First-principles data

(100)-oriented Ca2Au surface [Pnma], outermost layer Ca, subsurface Ca / r2SCAN / E_vac − EF: 2.68 eV
beta1-NiZn [P4/mmm], (100) surface, ending in Zn over Ni / r2SCAN / E_vac − EF: 3.53 eV
Mn5Ga2B2 [Cmce], (110) surface, ending in Mn over Mn and B / r2SCAN / E_vac − EF: 3.96 eV
(100)-oriented Ti3WB4 surface [Pm], outermost layer Ti, subsurface B and B / r2SCAN / E_vac − EF: 4.06 eV